Simulation summary

Si(100)-(2×1), with one H on each dimer atom, Si atom (in C3H9Si; bonded to 3 C, and to Si of the surface) of the adsorbed product of the step Si-H* + SiMe3(NMe2) → Si-SiMe3* + HNMe2, coverage 0.85 per nm²
functional: PBEsol ΔSCF on r2SCAN+rVV10 geometries
remark: its lab check passed, but had no case like this; the product may have lower forms
Si 2p3/2 BE (vs. E_vac of the adsorbate-free surface, one-point calibration to experiment): 104.53 eV
Si 2p3/2 BE shift from the substrate signal: 0.54 eV

amorphous SiO2 with 4.1 OH per nm², surface Si atom (bonded to 3 O, and to F of the adsorbate; 1.7 Å below the adsorbate-free surface's top heavy atom) beside reacted XeF2 (split into FXe (on O) and F (on Si)), coverage 0.69 per nm²
functional: r2SCAN ΔSCF on r2SCAN+rVV10 geometries
remark: its lab check passed, but had no case like this; one small patch, and a learned potential made the glass; the surface is metastable, as it has a lower form; other products may be lower
Si 2p3/2 BE (vs. E_vac of the adsorbate-free surface, one-point calibration to experiment): 109.47 eV
Si 2p3/2 BE shift from the substrate signal: 0.61 eV
Si 2p3/2 XPS shift due to initial-state effects, measured from the substrate's own peak: 0.27 eV
ΔBE_final(Si 2p3/2) vs. substrate peak: 0.34 eV